First-principles data

We ran r²SCAN on barium scandium oxide (Ba3Sc4O9) (space group R-3) (-2% biaxial strain in the (0001) plane) (remark: doubtful: the cell's symmetry or starting geometry may have kept it from a lower structure) and found that its strain energy per atom is 12.17 meV/atom.